Calculated properties

triclinic cobalt(II) hexafluoroantimonate (P1̄), 2D form, 2 layers thick by r2SCAN+rVV10 -> VBM depth below vacuum 8.35 eV